Simulation summary

Li3Ni3In2 [Pn-3m] by DFT-r2SCAN → volume 13.7 Å³ per atom
CsPH<sub>2</sub> [#4] by DFT-r2SCAN → volume 22.5 Å³ per atom